DFT results

## Sn2TeBr2 [R-3m]
hybrid DFT (HSE06) results
calculated energy band gap of an isolated layer: 1.80 eV

## AuBS2 [C2/c]
hybrid DFT (HSE06) results
calculated energy band gap of an isolated layer: 2.69 eV

## PbSb2Te4 [R-3m]
hybrid DFT (HSE06) results
calculated energy band gap of an isolated layer: 1.17 eV

## BaSr2Cu [Cmcm]
r2SCAN+rVV10 results
calculated energy band gap of an isolated layer: 0.00 eV

## BiOBr [P4/nmm]
hybrid DFT (HSE06) results
calculated energy band gap of an isolated layer: 3.38 eV

## C12H8Cu2N4S3 [P2/c]
r2SCAN+rVV10 results
calculated energy band gap of an isolated layer: 1.19 eV
calculated lowest single-layer direct bandgap: 1.20 eV

## PtSe2 (platinum(IV) selenide) [P-3m1]
r2SCAN+rVV10 results
calculated energy band gap of an isolated layer: 1.57 eV
calculated lowest single-layer direct bandgap: 1.80 eV
calculated E_g (monolayer, with SOC): 1.39 eV

## LiI·2H2O [P-1]
hybrid DFT (HSE06) results
calculated energy band gap of an isolated layer: 4.95 eV

## C8H8CoN4O2S2 [P21/c]
r2SCAN+rVV10 results
calculated energy band gap of an isolated layer: 1.35 eV

## C5H8LiNO4 [P1]
r2SCAN+rVV10 results
calculated energy band gap of an isolated layer: 5.24 eV

## YHCl2 [P63/mmc]
hybrid DFT (HSE06) results
calculated energy band gap of an isolated layer: 5.69 eV

## As2Te3 (arsenic(III) telluride) [R-3m]
hybrid DFT (HSE06) results
calculated energy band gap of an isolated layer: 0.95 eV